Ag<sub>2</sub>Al<sub>2</sub>Te<sub>3</sub>S (space group No. 5)
functional: r2SCAN+rVV10
net magnetic moment μ: 0.0 μB per atom

indium(I) selenide (space group No. 164)
functional: r2SCAN+rVV10
net magnetic moment μ: 0.0 μB per atom

KNaSe (space group No. 62)
functional: vdW-DF-cx
net magnetic moment μ: 0.0 μB per atom

lithiowodginite (LiTa<sub>3</sub>O<sub>8</sub>)
functional: DFT (r2SCAN)
net magnetic moment μ: 0.0 μB per atom

CaAgGe<sub>2</sub> (space group No. 62)
functional: DFT (r2SCAN)
net magnetic moment μ: 0.0 μB per atom

La<sub>2</sub>InTe (space group No. 63)
functional: r2SCAN+rVV10
net magnetic moment μ: 0.0 μB per atom

Li<sub>3</sub>Mg<sub>4</sub>Ni (space group No. 123)
functional: DFT (r2SCAN)
net magnetic moment μ: 0.0 μB per atom

MnBrF (space group No. 59)
functional: DFT (r2SCAN)
net magnetic moment μ: 0.0 μB per atom

Na<sub>6</sub>Ba<sub>2</sub>Mg (space group No. 12)
functional: DFT (r2SCAN)
net magnetic moment μ: 0.0 μB per atom

RhSnS (space group No. 14)
functional: optB88-vdW
net magnetic moment μ: 0.0 μB per atom

TiW<sub>3</sub> (space group No. 225)
functional: DFT (r2SCAN)
net magnetic moment μ: 0.0 μB per atom

Mn<sub>3</sub>Fe<sub>4</sub>(PO<sub>4</sub>)<sub>6</sub> (space group No. 2)
functional: r2SCAN+U
net magnetic moment μ: 0.0 μB per atom